Simulation summary

gaseous WCl5(SMe) / PBE0-D3(BJ) / dipole moment: 3.15 D / highest occupied molecular orbital (HOMO) energy: -7.87 eV / computed energy difference between the LUMO and the HOMO: 3.05 eV / zero point energy: 120.7 kJ/mol / S°(298 K): 487 J/(mol K) / harmonic frequency of the mode with the highest IR intensity: 364 cm^-1
gaseous In(SiH2Cl)Cl2 / ωB97X-D3(BJ) / dipole moment: 3.25 D
gaseous GeCl4(NMe3), name: tetrachloro(trimethylamine)germanium / ωB97M-V without VV10//ωB97X-D3(BJ) / dipole moment: 6.31 D
gaseous Rh(cyclo[C(CH2)CHCHCHCH])(chd), chd: 1,3-cyclohexadiene / ωB97X-D3(BJ) / dipole moment: 0.51 D
two-atom system of uncharged Ar and Re in free space, lowest electronic state found, positive if the Re end is positive / scalar-relativistic r2SCAN / permanent dipole moment (PDM) at R = 2.2 Å: -3.19 D / permanent dipole moment (PDM) at R = 2.4 Å: -2.69 D / permanent dipole moment (PDM) at R = 2.6 Å: -2.17 D / permanent dipole moment (PDM) at R = 2.8 Å: -1.69 D / permanent dipole moment (PDM) at R = 3 Å: -1.27 D / permanent dipole moment (PDM) at R = 3.25 Å: -0.86 D
gaseous GaMe2(CH2tBu) / PBE0-D3(BJ) / dipole moment: 0.09 D / highest occupied molecular orbital (HOMO) energy: -7.05 eV / computed energy difference between the LUMO and the HOMO: 6.55 eV / zero point energy: 577.2 kJ/mol / S°(298 K): 476 J/(mol K) / harmonic frequency of the mode with the highest IR intensity: 3115 cm^-1
two-atom system of uncharged Ca and V in free space, lowest electronic state found, positive if the V end is positive / scalar-relativistic r2SCAN / permanent dipole moment (PDM) at R = 1.8 Å: -3.01 D / permanent dipole moment (PDM) at R = 2 Å: -1.50 D / permanent dipole moment (PDM) at R = 2.2 Å: -0.28 D / permanent dipole moment (PDM) at R = 2.4 Å: 0.30 D
gaseous Ag(iPrCp) / PBE0-D3(BJ) / dipole moment: 3.46 D / highest occupied molecular orbital (HOMO) energy: -5.59 eV / computed energy difference between the LUMO and the HOMO: 3.11 eV / zero point energy: 437.2 kJ/mol / S°(298 K): 419 J/(mol K) / harmonic frequency of the mode with the highest IR intensity: 3041 cm^-1